Measurements on YCu2 (Imma) find a Debye temperature of 236 K (polycrystal, calorimetric, heat capacity fit). YCu2 (space group Imma) was studied in DFT (r2SCAN), where its highest phonon frequency equals 211 cm-1, its mean phonon frequency equals 132 cm-1, its Debye temperature of the mean phonon frequency equals 253 K, its widest phonon gap equals 0 cm-1, its zero point energy equals 24.5 meV/atom and its isochoric specific heat at 298 K equals 0.334 J/(g K).
AgBiOTe (space group P4/nmm) was studied in DFT (r2SCAN), where its highest phonon frequency equals 449 cm-1, its highest longitudinal phonon frequency at gamma equals 447 cm-1, its mean phonon frequency equals 139 cm-1, its Debye temperature of the mean phonon frequency equals 267 K, its widest phonon gap equals 42 cm-1 and its zero point energy equals 25.9 meV/atom.
nickel cobalt cyclotetraphosphate (NiCoP4O12) (space group C2/c) was studied in r2SCAN+U, where its highest phonon frequency equals 1377 cm-1, its highest longitudinal phonon frequency at gamma equals 1364 cm-1, its mean phonon frequency equals 524 cm-1, its Debye temperature of the mean phonon frequency equals 1005 K, its widest phonon gap equals 120 cm-1 and its zero point energy equals 97.5 meV/atom.
CsVMo2O8 (space group P-3m1) was studied in r2SCAN+U (remark: has imaginary modes), where its highest phonon frequency equals 973 cm-1 and its highest longitudinal phonon frequency at gamma equals 963 cm-1.
Within DFT (r2SCAN), orthorhombic perovskite potassium calcium fluoride is found to have a highest phonon frequency of 487 cm-1, a highest longitudinal phonon frequency at gamma of 487 cm-1, a mean phonon frequency of 209 cm-1, a Debye temperature of the mean phonon frequency of 401 K, a widest phonon gap of 24 cm-1 and a zero point energy of 38.9 meV/atom.
Ca2ZrSe4 (space group Pbam) was studied in r2SCAN+rVV10, where its highest phonon frequency equals 270 cm-1, its highest longitudinal phonon frequency at gamma equals 270 cm-1, its mean phonon frequency equals 145 cm-1, its Debye temperature of the mean phonon frequency equals 278 K, its widest phonon gap equals 0 cm-1 and its zero point energy equals 27.0 meV/atom.
Within DFT (r2SCAN), Gd3ZnAlS7 (space group P6_3) is found to have a highest phonon frequency of 479 cm-1, a highest longitudinal phonon frequency at gamma of 478 cm-1, a mean phonon frequency of 206 cm-1, a Debye temperature of the mean phonon frequency of 396 K, a widest phonon gap of 66 cm-1 and a zero point energy of 38.4 meV/atom.
Within DFT (r2SCAN), SrRh2As2 (space group I4/mmm) is found to have a highest phonon frequency of 257 cm-1, a mean phonon frequency of 148 cm-1, a Debye temperature of the mean phonon frequency of 284 K, a widest phonon gap of 50 cm-1, a zero point energy of 27.6 meV/atom and an isochoric specific heat at 298 K of 0.268 J/(g K).
Within r2SCAN+rVV10, Ba2Zn2Sb2O (space group P6_3/mmc) is found to have a highest phonon frequency of 517 cm-1, a highest longitudinal phonon frequency at gamma of 517 cm-1, a mean phonon frequency of 145 cm-1, a Debye temperature of the mean phonon frequency of 279 K, a widest phonon gap of 109 cm-1 and a zero point energy of 27.1 meV/atom.
Rb3Cu2Cl7 (space group Ccce) was studied in r2SCAN+rVV10, where its highest phonon frequency equals 323 cm-1, its highest longitudinal phonon frequency at gamma equals 323 cm-1, its mean phonon frequency equals 133 cm-1, its Debye temperature of the mean phonon frequency equals 256 K, its widest phonon gap equals 19 cm-1 and its zero point energy equals 24.8 meV/atom.
Within DFT (r2SCAN), Hf8C5N3 (space group R-3m) is found to have a highest phonon frequency of 692 cm-1, a mean phonon frequency of 348 cm-1, a Debye temperature of the mean phonon frequency of 668 K, a widest phonon gap of 198 cm-1, a zero point energy of 64.7 meV/atom and an isochoric specific heat at 298 K of 0.200 J/(g K).
Within r2SCAN+rVV10, Cu2HgSnTeSe3 (space group Cm) (remark: may be too low, without LO-TO splitting) is found to have a highest phonon frequency of 230 cm-1.